We ran B3LYP on CdMg5S6 (P31m) (remark: doubtful: it includes the strain energy of another functional's geometry) and found that its ΔH_mix relative to CdS (P63mc) and MgS (P63mc) is 0.496 meV atom⁻¹.